Computed values

| Compound | Case | Theory | Remark | Result |
|---|---|---|---|---|
| copper on the gallium site with added hydrogen near the interface of a-HfO2 on a-InGaZnO4 | 3.1 Å from interface 1 on the amorphous InGaZnO4 side | TASK | one site in one model; shallow levels aren't counted | stable charge with the Fermi level at the VBM of amorphous InGaZnO4 1 e; stable charge with the Fermi level at the CBM of amorphous InGaZnO4 0.00 e |
| oxygen vacancy with incorporated nitrogen near the interface between amorphous Al2O3 and the amorphous InGaZnO4 beneath it | 0.2 Å from interface 1 on the amorphous InGaZnO4 side | HISS | one site in one model; shallow levels aren't counted; the defect moves or rebonds away from this site; includes a wider rearrangement of the stack; a more oxidized form may be more stable; its depth differs with its charge | stable charge with the Fermi level at the VBM of amorphous InGaZnO4 5 e |
| interstitial Cu atom in the vicinity of the a-SiO2/a-InGaZnO4 interface | 0.2 Å deep in the amorphous InGaZnO4 measured from interface #2, number of O bonds 4 for charge +3 e and 2 for charge +1 e | TASK | one site in one model; shallow levels aren't counted | stable charge with the Fermi level at the VBM of amorphous InGaZnO4 2 e; stable charge with the Fermi level at the CBM of amorphous InGaZnO4 1 e |